According to hybrid DFT (HSE06), rhombohedral FrRa₂Co₂F₉ [No. 160] has a maximum magnitude of the atomic-sphere moment μ(Co) of 2.63 μ_B.
At the DFT (r2SCAN) level, Sc6GeTe3Se2 [C2/m] shows a ΔE_f of -1.47 eV/atom.
According to r2SCAN+U, monoclinic Li₂Pb₂CuB₄O₁₀ [No. 15] has a spin splitting between the valence band edges of 0.57 eV and a width of the fully spin-polarized energy window above the CBM of 0.94 eV.
At the DFT (r2SCAN) level, K2AgSb [Cmcm] shows a r2SCAN gap without SOC of 1.43 eV.
According to DFT (r2SCAN), trigonal BaGe₂ [No. 164] has a calculated energy band gap of 0.00 eV. Experimentally, BaGe2 (orthorhombic, Pnma) has a band gap of 1.0 eV.
At the r2SCAN+rVV10 level, CsCl-type ThSb shows a band center ε_5p − E_F of occupied Sb states of -2.54 eV.
According to DFT (r2SCAN), Mg2Co12P7 [P-6] has an unscreened Drude plasma frequency ħω_p of 1.51 eV, a smallest principal Drude plasma energy ħω_p of 1.31 eV, an energy of the lowest plasmon mode of 21.93 eV, a solar absorptance of an opaque sample of 45 %, a visible light transmittance of a 10 nm film of 23 % and a spectral extent of optical hyperbolicity of 0.00 eV.
According to DFT (r2SCAN), tetragonal EuZn₂Sn₂ [No. 129] has a magnetic moment per atom of 0.00 Bohr magnetons per atom.
According to r2SCAN+U, BaCuCrF7 [Cc] has an average QTAIM charge of Ba of 1.77 e, an average QTAIM charge of Cu of 1.44 e, an average QTAIM charge of Cr of 2.06 e and an average QTAIM charge of F of -0.75 e.
According to DFT (r2SCAN), Zr3Pd4Sb4 [Pm] has an average QTAIM charge of Zr of 1.56 e, an average QTAIM charge of Pd of -0.67 e and an average QTAIM charge of Sb of -0.49 e.
According to DFT (r2SCAN), orthorhombic LaHf₂F₁₁ [No. 72] has a bulk modulus of 87 GPa.
According to DFT (r2SCAN), La4Ni2Ag3 [P2/m] has a V_zz at the Ni nucleus of 5.42 ×10²¹ V/m², an asymmetry parameter of the electric field gradient at Ni of 0.40, an absolute value of the nuclear quadrupole coupling constant of nickel of 21.2 MHz and a highest zero-field quadrupole resonance frequency of the Ni nuclei of 10.9 MHz.
According to DFT (r2SCAN), rhombohedral Sc₄RhZnGa₂ [No. 166] has an optical reflectivity R at 450 nm of 43 %, an optical reflectivity R at 550 nm of 46 %, an optical reflectivity R at 633 nm of 46 % and an optical reflectivity R at 650 nm of 46 %.
According to DFT (r2SCAN), orthorhombic Ti₆Nb₅Pt [No. 71] has a titanium 3d density of states at the Fermi energy per eV per titanium atom of 1.40, a niobium 4d density of states at the Fermi energy per eV per niobium atom of 1.27 and a platinum 5d density of states at the Fermi energy per eV per platinum atom of 0.19.
At the DFT (r2SCAN) level, tetragonal tungsten bronze K₂LaTa₅O₁₅ shows a cohesive energy with SOC of 6.90 eV/atom.
At the r2SCAN+rVV10 level, monoclinic Na₃Bi₂CrSe₆ [No. 12] shows a ΔE_f of -0.90 eV/atom.